DFT results

Task: estimate the DFT (r2SCAN) result for an interstitial Au atom (Au_{i}) in ferroelectric LiTaO3 (remark: the guest may have taken a host atom's site).
Answer: gold Bader net charge at a total defect charge of +5 1.70 e, gold Bader net charge at a total defect charge of +4 1.44 e, gold Bader net charge at a total defect charge of +2 0.90 e and gold Bader net charge at a total defect charge of +1 0.53 e

Q: What does DFT (r2SCAN) give for an interstitial Au atom (Au_{i}) in FeSi-type RuSi?
A: The gold Bader net charge at a total defect charge of +1 is -1.70 e, the gold Bader net charge at a total defect charge of 0 is -1.82 e and the gold Bader net charge at a total defect charge of -1 is -1.75 e.